First-principles data

At the DFT-LDA level, indium replacing zinc in Sc<sub>2</sub>ZnO<sub>4</sub> spinel (sublattice concentration 1/4) (remark: doubtful: it includes the strain energy of another functional's geometry) shows a substitution energy of 1.46 eV.
Experiment gives CdBr2 (R-3m) a band gap of 4.5 eV. According to HSE06+D3, 4H-CdBr<sub>2</sub> has a computed band-gap energy of 4.08 eV.
At the HSE06+D3 level, TiSn<sub>3</sub>S<sub>7</sub>Se (Pm) shows a computed lowest direct band-gap energy E<sub>dir</sub> of 1.469 eV.
At the PET-MAD-S 1.6 (machine-learned potential) level, NbRhP (Pnma) shows a shear modulus (VRH average) of 65.48 GPa, a modulus of elasticity (Hill average) of 177.5 GPa, a ν (Hill average) of 0.356, a polycrystalline longitudinal elastic wave velocity v<sub>l</sub> of 5.769 km s⁻¹, a transverse sound velocity v<sub>t</sub> of the polycrystalline aggregate of 2.731 km s⁻¹ and a Debye temperature from elastic wave velocities of 376.9 K.